DFT results

Zr2InN [P63/mmc], Sc substituting for Zr, 1 in 16 by DFT-PBEsol => substitution energy E$_{sub}$ -0.3 eV
SrCu2O4 [I41/a], Se substituting for O, 1 in 16 by SCAN+rVV10 (remark: doubtful: it includes the strain energy of another functional's geometry) => substitution energy E$_{sub}$ 3.1 eV